First-principles data

| Crystal | Symmetry | Case | Method | Remark | Substitutional energy [eV] |
|---|---|---|---|---|---|
| WMoN2 | No. 156 | In atom occupying a Mo lattice site (In_Mo), 1 out of 9 | PBE | doubtful: it includes the strain energy of another functional's geometry | 1.9 |
| SiO2 | No. 1 | Al atom occupying a Si lattice site (Al_Si) (site 3 of 4), 1 out of 8 | PBE | - | 2.4 |
| Ga5Al2PAs6 | No. 8 | Si atom occupying an Al lattice site (Si_Al) (site 2 of 2), 1 out of 6 | PET-OMat-S (machine-learned potential) | - | 1.3 |
| Zn6S5Te | No. 156 | Sb atom occupying a Zn lattice site (Sb_Zn) (site 2 of 6), 1 out of 18 | PET-OMat-S (machine-learned potential) | - | 3.0 |
| Ti4GaAlC2 | No. 187 | Si atom occupying a C lattice site (Si_C), 1 out of 8 | MACE-MPA-0 (machine-learned potential) | - | 3.5 |
| cubic PdSe2 | - | P atom occupying a Se lattice site (P_Se), 1 out of 16 | SevenNet-l3i5 (machine-learned potential) | - | -0.2 |
| TaSe2 | - | vanadium atom occupying a Ta lattice site in a sheet, 1 out of 12 | PBEsol | - | 0.3 |
| InGa2AlO6 | Cm | Si substituting for Ga (site 1 of 2), 1 in 6 | PBEsol | - | -1.0 |
| WGeSi | No. 107 | Bi atom occupying a Ge lattice site (Bi_Ge), 1 out of 9 | PBEsol | - | 3.1 |
| WIr3O8 | Cmmm | P substituting for O (site 1 of 3), 1 in 16 | r2SCAN+rVV10 | doubtful: it includes the strain energy of another functional's geometry | 1.8 |
| Zr4WC5 | No. 166 | Hf atom occupying a Zr lattice site (Hf_Zr) (site 1 of 2), 1 out of 16 | r2SCAN | doubtful: it includes the strain energy of another functional's geometry | -0.1 |
| CsLi3S2 | No. 164 | As atom occupying a S lattice site (As_S), 1 out of 12 | PBEsol | doubtful: it includes the strain energy of another functional's geometry | 3.2 |
| MoSiC2 | P63mc | P substituting for C (next to 3 Mo and 1 Si), 1 in 16 | PET-OMat-S (machine-learned potential) | - | -0.9 |
| TaNbO5 | No. 25 | Zr atom occupying a Ta lattice site (Zr_Ta) (7-fold site), 1 out of 4 | PBE | - | 0.3 |
| MgZnCl4 | No. 115 | Li atom occupying a Mg lattice site (Li_Mg), 1 out of 4 | r2SCAN+D3(BJ) | - | 3.2 |
| Zn2Al5 | No. 12 | Ga atom occupying a Zn lattice site (Ga_Zn), 1 out of 10 | PBE | - | 0.0 |
| Ti3C2F | P-4m2 | N substituting for C, 1 in 8 | PBE | doubtful: it includes the strain energy of another functional's geometry | -1.8 |
| In3GaSe2S2 | No. 160 | Te atom occupying a Se lattice site (Te_Se) (next to 3 In), 1 out of 8 | PET-OMat-S (machine-learned potential) | doubtful: it includes the strain energy of another functional's geometry | 0.6 |
| orthorhombic Ag2Se | - | P atom occupying a Se lattice site (P_Se), 1 out of 8 | SCAN | doubtful: it includes the strain energy of another functional's geometry | 1.1 |
| InAl2P3 | No. 156 | Sn atom occupying an Al lattice site (Sn_Al) (site 1 of 2), 1 out of 8 | r2SCAN | - | 2.2 |
| Li2ZnGe | No. 216 | In atom occupying a Zn lattice site (In_Zn), 1 out of 8 | PET-MAD-S 1.6 (machine-learned potential) | - | 1.0 |
| ScAlO3 | No. 146 | Mn atom occupying a Sc lattice site (Mn_Sc) (site 2 of 2), 1 out of 8 | PBEsol | - | 5.1 |
| Na2Be2O3 | No. 14 | Hg atom occupying a Na lattice site (Hg_Na), 1 out of 8 | PBEsol | - | 4.3 |
| Ga5AlN6 | P3m1 | Pb substituting for Ga (site 5 of 5), 1 in 20 | SevenNet-0 (machine-learned potential) | - | 3.9 |
| parascandolaite (KMgF3) | - | Rb substituting for K, 1 in 7 | r2SCAN | - | 0.2 |
| TiPt3Si4 | Pm | Ge substituting for Si (site 2 of 4), 1 in 16 | PBEsol | doubtful: it includes the strain energy of another functional's geometry | 0.3 |
| W2MoGe2Si4 | No. 8 | Zn atom occupying a Si lattice site (Zn_Si) (next to 2 Ge, 3 Mo, 3 Si and 2 W), 1 out of 12 | PET-OMat-S (machine-learned potential) | - | 1.0 |
| GaAlN2 | No. 8 | Zn atom occupying an Al lattice site (Zn_Al) (site 1 of 3), 1 out of 9 | PBEsol | - | 4.4 |
| NbMoS4 | No. 187 | vanadium atom occupying a Nb lattice site, 1 out of 4 | PBE+D3(BJ) | - | 0.5 |
| Sn3SeTe2 | No. 164 | Br atom occupying a Se lattice site (Br_Se), 1 out of 4 | r2SCAN | - | 0.4 |
| CdAl2S4 | No. 141 | Cl atom occupying a S lattice site (Cl_S), 1 out of 16 | vdW-DF | doubtful: it includes the strain energy of another functional's geometry | 1.0 |
| Mg2Zn2SeTe3 | No. 6 | P atom occupying a Te lattice site (P_Te) (site 3 of 3), biaxial strain: +2%, strain plane: (001) ({0001} in the hexagonal basis), doping level: 1 in 12 | PBEsol | - | 1.7 |